Q: What does optB88-vdW//rev-vdW-DF2 give for the reaction CH3OH* → CH3O* + H* on Si-terminated NiSi2(111) (remark: the same calculation in rev-vdW-DF2 missed its lab check)?
A: The activation barrier from the adsorbed reactant is 0.41 eV and the energy of the transition state relative to the gas-phase reactant is -0.08 eV.